HfZrSn (P4/nmm), Pb_Sn center, 1 of 8 replaced by WC (remark: doubtful: it includes the strain energy of another functional's geometry) -> substitution energy 0.9 eV
WNiP (P31m), C substituting for P (3-fold site), 1 in 9 by PET-OMat-S (machine-learned potential) -> substitution energy 2.6 eV